Computed values

r2SCAN meta-GGA gives Ca5P3O12Br [P63/m] a high-frequency relative permittivity of 2.94, an ε_ionic of 7.04, an optical index n of 1.71, a birefringence δ of 0.015, a sub-bandgap reflectance of 0.069 and an electronic polarizability αe of 26.1 Å³ per formula unit. Measurements on Ca5P3O12Br (P63/m) find a refractive index of 1.694 (apatite, at 589 nm, along c).